fluorite-type PtSn2 | MS-B86bl | average DOS within approximately ±0.2 eV of the Fermi level: 0.328 states/eV per atom | mean Fermi velocity ⟨v_F⟩: 8.996 10⁵ m/s
ZnY3N (Pm-3m), on the lattice of MgY3N | hybrid DFT (HSE06) | average DOS within approximately ±0.2 eV of the Fermi level: 0.560 states/eV per atom
Ca2AuZn3 (R-3m) | DFT (LDA) | average DOS within approximately ±0.2 eV of the Fermi level: 0.507 states/eV per atom
VNi2Ga (Fm-3m) | DFT (r2SCAN) | average DOS within approximately ±0.2 eV of the Fermi level: 0.776 states/eV per atom | mean Fermi velocity ⟨v_F⟩: 2.635 10⁵ m/s
Ru3Zn (P4/mmm) | DFT-PBEsol | average DOS within approximately ±0.2 eV of the Fermi level: 1.117 states/eV per atom | mean Fermi velocity ⟨v_F⟩: 3.881 10⁵ m/s | shear modulus (VRH average): 120.4 GPa | E_Hill: 312.2 GPa | elastic tensor component C11: 467.0 GPa | elastic tensor component C12: 122.5 GPa
Pt3Cu (P4/mmm) | hybrid DFT (HSE06) | average DOS within approximately ±0.2 eV of the Fermi level: 0.957 states/eV per atom | mean Fermi velocity ⟨v_F⟩: 4.677 10⁵ m/s
BaPtAl2 (R-3m) | r²SCAN-L | average DOS within approximately ±0.2 eV of the Fermi level: 0.765 states/eV per atom | mean Fermi velocity ⟨v_F⟩: 4.311 10⁵ m/s
platinum monoboride (PtB) (P63/mmc) | HISS | average DOS within approximately ±0.2 eV of the Fermi level: 0.281 states/eV per atom | mean Fermi velocity ⟨v_F⟩: 8.555 10⁵ m/s
GaSc3SeTe5 (Pm) | r²SCAN+SOC | average DOS within approximately ±0.2 eV of the Fermi level: 0.090 states/eV per atom
MgInP (P3m1) | DFT-PBEsol | average DOS within approximately ±0.2 eV of the Fermi level: 0.164 states/eV per atom | mean Fermi velocity ⟨v_F⟩: 7.460 10⁵ m/s | shear modulus (VRH average): 23.96 GPa | E_Hill: 61.62 GPa | elastic tensor component C11: 92.55 GPa | elastic tensor component C12: 40.39 GPa
PdAl (Pm-3m), on the lattice of PdCu | vdW-DF3-opt2 | average DOS within approximately ±0.2 eV of the Fermi level: 0.300 states/eV per atom | mean Fermi velocity ⟨v_F⟩: 10.18 10⁵ m/s
Mg3Pt2Au (P4/mmm), +0.75% biaxial strain in the (110) plane | hybrid DFT (HSE06) | average DOS within approximately ±0.2 eV of the Fermi level: 0.213 states/eV per atom | strain energy E_s: 1.052 meV atom⁻¹ | half-trace of the in-plane stress tensor (compression negative): 1.110 GPa
Sr2RuGa (R3m), -1.5% biaxial strain in the (0001) plane | r²SCAN+rVV10 | average DOS within approximately ±0.2 eV of the Fermi level: 0.755 states/eV per atom | mean Fermi velocity ⟨v_F⟩: 3.986 10⁵ m/s | strain energy E_s: 5.550 meV atom⁻¹ | half-trace of the in-plane stress tensor (compression negative): -1.925 GPa
BaZn3Al (I4mm) | DFT (r2SCAN) | average DOS within approximately ±0.2 eV of the Fermi level: 0.558 states/eV per atom | unscreened plasma energy averaged over polarisation directions: 4.931 eV | ab-plane unscreened plasma frequency: 4.925 eV | Drude ħω_p (c-axis component): 4.943 eV | (ρλ)_avg over directions: 13.94 10⁻¹⁶ Ω m² | resistivity–mean free path product in the basal plane: 13.04 10⁻¹⁶ Ω m²
Au2Cu2SnSb (I4mm), -2% biaxial strain in the (001) plane | r²SCAN+SOC | average DOS within approximately ±0.2 eV of the Fermi level: 0.311 states/eV per atom
SrY2P (R-3m), on the lattice of CaY2P | TPSS | average DOS within approximately ±0.2 eV of the Fermi level: 1.021 states/eV per atom | mean Fermi velocity ⟨v_F⟩: 2.262 10⁵ m/s
ZrTiTa2Mo6 (Amm2), -1.5% biaxial strain in the (001) plane, other dimensions held | r²SCAN+SOC | average DOS within approximately ±0.2 eV of the Fermi level: 0.794 states/eV per atom
Zr4Ga2CN (P-3m1) | LAK (remark: doubtful: the average over energy may be far from the value at the Fermi level itself, and can even change the other way) | average DOS within approximately ±0.2 eV of the Fermi level: 0.334 states/eV per atom
NiPtBi2 (P-3m1) | DFT (LDA) | average DOS within approximately ±0.2 eV of the Fermi level: 0.532 states/eV per atom | mean Fermi velocity ⟨v_F⟩: 7.602 10⁵ m/s
Al2Ni3As (R-3m) | mBEEF (remark: doubtful: the average over energy may be far from the value at the Fermi level itself, and can even change the other way) | average DOS within approximately ±0.2 eV of the Fermi level: 0.426 states/eV per atom
PtPd3 (P-6m2) | HISS | average DOS within approximately ±0.2 eV of the Fermi level: 1.201 states/eV per atom | mean Fermi velocity ⟨v_F⟩: 3.816 10⁵ m/s
V2CSi (Pmn21), on the lattice of Mo2CSi | DFT-PBEsol | average DOS within approximately ±0.2 eV of the Fermi level: 0.583 states/eV per atom
In3AuBi4 (I-42m), on the lattice of In3AuSb4 | DFT-PBEsol | average DOS within approximately ±0.2 eV of the Fermi level: 0.458 states/eV per atom
HfNi5 (Cmmm), -1.5% biaxial strain in the (100) plane | HISS | average DOS within approximately ±0.2 eV of the Fermi level: 0.299 states/eV per atom | strain energy E_s: 4.848 meV atom⁻¹ | half-trace of the in-plane stress tensor (compression negative): -4.522 GPa